DFT results

Ta2NbN3 in P63/mmc was studied in BEEF-vdW, where its E_f equals -0.88 eV atom⁻¹. Lu3AlN in Pm-3m was studied in DFT-LDA, where its electronic density of states near the Fermi level (within about 0.2 eV) equals 0.348 states/eV per atom. ScIn2AlN4 in Cmmm was studied in DFT (PBEsol) (remark: without LO-TO splitting), where its ω_max(Γ) equals 645 cm^-1. Ca2SCl2 in R-3m was studied in PET-OMat-S+D3(BJ) (machine-learned potential), where its lowest q = 0 optical phonon frequency ν_opt (minus sign if imaginary) equals 91.77 cm^-1, its isotropic average of the lattice thermal conductivity tensor at 300 K equals 5.604 W/m-K, its in-plane (⊥ c) lattice thermal conductivity at 300 K equals 7.663 W/m-K, its lattice thermal conductivity in the c direction at 300 K equals 1.484 W/m-K and its lattice thermal conductivity (κ_xx + κ_yy + κ_zz)/3 at 300 K with one isotope per element equals 5.721 W/m-K. Within revPBE0, TlZnRhI6 in P312 (constrained to the TlCdRhI6 lattice) (remark: without LO-TO splitting) is found to have an ω_max(Γ) of 198 cm^-1. Within DFT (PBEsol), MgSnS3 in Pnma is found to have an average volume per atom of 20.3 Å^3/atom. Ga3AlNSb3 in Pm was studied in HSE06 hybrid DFT, where its average volume per atom equals 23.2 Å^3/atom. HfZrO4 in Cmmm (under biaxial strain of +0.5% in the (100) plane) was studied in HSE06 hybrid DFT, where its calculated E_g (direct) equals 5.176 eV. Within optB86b-vdW, ZnS in P6222 is found to have a calculated E_gap of 1.48 eV. When ZnS (sphalerite, F-43m) is measured, the band gap is 3.6 eV (at Γ). V3Al in P4/mmm (under biaxial strain of -1.6% in the (100) plane) was studied in DFT (PBEsol), where its lowest q = 0 optical phonon frequency ν_opt (minus sign if imaginary) equals 184.1 cm^-1. half-Heusler HfRhAs was studied in PET-OMAD-S (machine-learned potential), where its maximum zone-centre vibrational frequency of the computational cell equals 216.2 cm^-1. Within HSE06 hybrid DFT, Li2PbGeSe4 in I-42m is found to have an E_f of -0.82 eV atom⁻¹. Within DFT (PBEsol), FeAl in Imma (under biaxial strain of +1% in the (001) plane) (remark: without LO-TO splitting) is found to have an ω_max(Γ) of 383 cm^-1. Within mBEEF, SrCuGe in P-6m2 is found to have an average volume per atom of 23.8 Å^3/atom. Within vdW-DF2, HfAu3S4 in P-43m is found to have a lowest q = 0 optical phonon frequency ν_opt (minus sign if imaginary) of -30.54 cm^-1. Sr3Ag2Sn2P4 in P-3m1 was studied in DFT (PBEsol), where its electronic density of states near the Fermi level (within about 0.4 eV) equals 0.305 states/eV per atom. BeZnI3Br in P1 was studied in HSE06+D3, where its maximum zone-centre vibrational frequency of the computational cell equals 475.6 cm^-1 and its energy of mixing ΔE_mix (reference states: BeZnI4 and BeZnBr4, both in space group I222) equals 2.751 meV/atom. GaBrI2 in Cm (on the lattice of AlBrI2) was studied in r²SCAN+D3(BJ), where its calculated E_g (direct) equals 2.139 eV. beta-BeO (+3% strain applied along the [100] axis) was studied in r²SCAN+D3(BJ), where its static k value equals 6.9. Experimentally, unstrained BeO (P63mc) has a static permittivity of 6.7 (ceramic). Within PET-OMat-S (machine-learned potential), WNbSi4 in P4/nmm is found to have an E_f of -0.38 eV atom⁻¹. Ta4ZrNbW2Co4 in Amm2 was studied in r2SCAN meta-GGA, where its longest Nb–X distance (X = first-shell neighbor) equals 3.242 Å. Within r²SCAN+SOC, BaCaSn in P-1 is found to have an electronic density of states near the Fermi level (within about 0.4 eV) of 0.754 states/eV per atom. CdI2-type SiS2 was studied in AFQMC, where its E_coh per atom equals 4.268 eV atom⁻¹. In the lab, SiS2 (Ibam) shows a cohesive energy of 4.21 eV per atom (heats of formation). Within DFT (PBEsol), Ba2Sr2AsSbBr2 in P2/m is found to have an incompressibility of 26 GPa. RaPdCl6 in R-3m was studied in HSE06 hybrid DFT, where its calculated E_gap equals 1.86 eV. Within HSE06 hybrid DFT, Li3LaBi2 in P-3m1 is found to have a calculated E_g (direct) of 1.062 eV. BaNiLiGa in R3m was studied in PET-OMat-S (machine-learned potential), where its G_VRH equals 10.25 GPa, its Hill-averaged Young's modulus equals 28.06 GPa, its elastic tensor component C11 equals 70.11 GPa, its elastic tensor component C12 equals 42.30 GPa, its elastic tensor component C13 equals 19.58 GPa and its elastic tensor component C33 equals 41.25 GPa. In6P4SbAs in Cm (under biaxial strain of -1.5% in the (010) plane) was studied in r2SCAN meta-GGA, where its E(ε) − E(0) equals 4.693 meV/atom and its direction-averaged in-plane stress σ_ip (positive for tension) equals -1.840 GPa. Within r2SCAN meta-GGA, Sc2Ag3 in I4/mmm is found to have an electronic density of states near the Fermi level (within about 0.4 eV) of 0.636 states/eV per atom. CdHgZn4Se2Te4 in P2 was studied in DFT (PBEsol), where its average volume per atom equals 25.1 Å^3/atom. V5Ni in P2/m (+1.5% biaxial strain in the (001) plane, other dimensions held) was studied in MEAM (force field), where its lowest q = 0 optical phonon frequency ν_opt (minus sign if imaginary) equals 114.5 cm^-1. InAuI2 in C2/m (+0.5% strain applied along the [100] axis) was studied in PBEsol+D3(BJ)+SOC, where its calculated E_g (direct) equals 1.051 eV.